Computed values

face-centered cubic Al(111)/monoclinic SrGeO3(10-1)
functional: r2SCAN+rVV10 with HSE06 band edges
remark: this method failed a lab check: a barrier's change between two metals on one substrate
Φ_Bn: 0.52 eV
Φ_Bp: 4.75 eV

Ru2B3/α-Ga2O3(0001) interface
functional: r2SCAN with HSE06 band edges
remark: this method failed its lab check
Φ_Bn: 1.04 eV
Φ_Bp: 3.58 eV

HfH2/AlP(110) interface
functional: r2SCAN with HSE06 band edges
remark: this method failed its lab check
Φ_Bn: 0.53 eV
Φ_Bp: 1.73 eV

Sc(0001)/BeO(10−10) stack
functional: r2SCAN+rVV10 with HSE06 band edges
Φ_Bn: 4.23 eV

Ag(111)/Sr2TiO4(001) stack
functional: r2SCAN+rVV10 with HSE06 band edges
Φ_Bn: 1.35 eV

Fm-3m NdSb(100) on P4/nmm BaHI(001)
functional: r2SCAN+rVV10 with HSE06 band edges
remark: this method failed a lab check: a barrier's change between two metals on one substrate; 4f levels left out
Φ_Bn: 1.39 eV
Φ_Bp: 2.10 eV

hexagonal MnBi(10-10)/orthorhombic K2PtS2(001)
functional: r2SCAN+rVV10 with HSE06 band edges
remark: this method failed a lab check: a barrier's change between two metals on one substrate
Φ_Bn: 1.86 eV
Φ_Bp: 0.55 eV

cubic PtSn2(111)/cubic K2SnCl6(111)
functional: r2SCAN+rVV10 with HSE06 band edges
remark: this method failed a lab check: a barrier's change between two metals on one substrate
Φ_Bn: 0.19 eV
Φ_Bp: 3.50 eV